* HfO4Si (P-6m2, hexagonal), P substitutional on O (next to 1 Si), substitution level 1/24: GGA-PBEsol total magnetic moment per cell 1 Bohr magnetons, largest single-site spin moment (m_max) 0.321 Bohr magnetons